## AgAlTe2 [P-4m2]
PET-OMAD-S (machine-learned potential) results
bulk modulus K: 48 GPa

## monoclinic Sr₅MgO₆ [C2/m, No. 12], +2% (100) biaxial strain
PET-MAD-S 1.6+D3(BJ) (machine-learned potential) results
energy relative to the unstrained structure: 7.411 meV atom⁻¹
average in-plane stress (tensile positive): 3.693 GPa

## hexagonal Ti₃Ni₃GeSi₂ [P6̄2m, No. 189]
r2SCAN meta-GGA results
theoretical density: 6.253 g/cm3
avg. NN distance rNN: 2.413 Å
lattice parameter a: 6.093 Å
cell parameter along the c axis: 3.704 Å
mean bond length between the Ni site and its 12 nearest neighbours: 2.660 Å

## orthorhombic GaAl₂P₂As [Imm2, No. 44]
LAK results
calculated minimum direct energy gap: 2.291 eV

## tetragonal SrRhGe₃ [I4mm, No. 107], 5 GPa
vdW-DF-cx results
volume per atom: 19.3 Å3/atom

## cubic Pd₆InSn [Fm3̄m, No. 225]
PET-OMat-S (machine-learned potential) results
heat of formation: -0.49 eV atom⁻¹

## tetragonal Ag₂SbAlSe₄ [I4̄, No. 82]
BEEF-vdW results
hole conductivity effective mass (directional harmonic mean): 0.629 m0

## orthorhombic silicon(IV) sulfide
optPBE-vdW results
calculated bandgap energy: 2.72 eV

## BaIn2Sb [P4mm]
HSE06 hybrid DFT results
heat of formation: -0.58 eV atom⁻¹

## BaRuIrAs2 [I-4m2]
DFT-LDA results
volume per atom: 20.6 Å3/atom

## tetragonal ordered In₀.₇₅Al₀.₂₅P [I4̄2m, No. 121]
DFT-LDA results
volume per atom: 23.4 Å3/atom

## cubic Cs₂NaIrCl₆ [Fm3̄m, No. 225], under uniaxial strain of -0.8% in the [110] direction
vdW-DF3-opt2 results
volume per atom: 26.6 Å3/atom